DFT results

According to rev-vdW-DF2//r2SCAN+rVV10, ZnEt2 adsorbed on amorphous SiO2 with 2.1 OSiMe3 and 2.1 OH per nm² (molecular adsorption, coverage 0.69 nm⁻²) (remark: not checked against measurements; one small patch, and a learned potential made the glass; the surface is metastable, as it has a lower form) has an adsorbate binding energy E_b (more negative = stronger binding) of -0.70 eV.